First-principles data

| Compound | Case | Method | Remark | Passivation reaction energy (negative if exothermic) exchanging atoms with H2 molecules and F2 molecules (Fermi level at mid-gap of β-Ga2O3) [eV] | Passivation reaction energy (negative if exothermic) from HF (Fermi level at mid-gap of β-Ga2O3) [eV] |
|---|---|---|---|---|---|
| O vacancy with added H and F near the interface of amorphous Al2O3 on β-Ga2O3(-201) | 1.1 Å from interface 1 on the β-Ga2O3 side | HSE06 hybrid DFT | one site in one model; its depth differs with its charge; not checked against measurements | -5.42 | -2.51 |